[r2SCAN+rVV10] α-cristobalite SiO2(101) with 4.9 single silanols per nm², reaction O-BCl2* + H → O-BCl* + HCl (ligand's removal by a hydrogen atom; following O-H* + BCl3 → O-BCl2* + HCl; the grafted B is bonded to one O of the surface), 1.63 nm² cell: H-Cl distance at the transition state (a bond that the reaction forms) = 1.42 Å, B-Cl distance at the transition state (a bond that the reaction breaks) = 2.09 Å, lower bound on the transition state's imaginary frequency = 316 cm-1